[MACE-MPA-0+D3(BJ) (machine-learned potential)] KNbS3 (space group R3m): elastic constant C11 = 77.47 GPa, elastic constant C12 = 47.35 GPa, elastic constant C13 = 34.69 GPa, elastic constant C33 = 75.99 GPa, elastic constant C44 = -0.80 GPa
[DFT-PBE] HfSe4Zr (space group P21/m): electron effective mass = 0.34 m0
[GFN1-xTB (tight binding)] GeSi2Sn (space group P-4m2), under biaxial strain of +1% in the (001) plane (remark: without LO-TO splitting): highest phonon wavenumber at q = 0 (without LO–TO splitting) = 342 1/cm
[GW (G₀W₀@PBE)] titanium orthosilicate (space group F-43m), external pressure of 2 GPa: computed energy band gap = 7.19 eV
[GW (G₀W₀@LDA)] cubic cesium lead iodide: computed minimum direct band gap = 2.241 eV
[DFT-PBEsol] Al3B2InN6 (space group Cm): ΔHf = -0.72 eV atom⁻¹
[DFT-r2SCAN] WMo3SSe7, sheet, +2% biaxial strain in its plane: electron effective mass = 0.41 m0
[r²SCAN+rVV10] InN2Sc (space group P3m1): electron effective mass = 0.60 m0